Simulation summary

With PBEsol on rescaled r2SCAN geometries, we obtain for a free-standing 2.18 nm thick (111) film of NiSi2 (space group Fm-3m) (21 atomic layers, both faces Si-terminated and cut 0.78 Å above the next Ni layer, 300 K, current along [1-21]) (remark: not checked against measurements) a ballistic conductance normalised to width of 14.6 G₀/nm, a Sharvin conductance per unit cross section G$_{Sh}$/A of 0.518 ×10¹⁵ S/m², a specific ballistic conductance (G/A) divided by its bulk value of 0.851 and a conductivity ratio σ/σ$_{bulk}$ assuming equal, constant relaxation times of 0.679.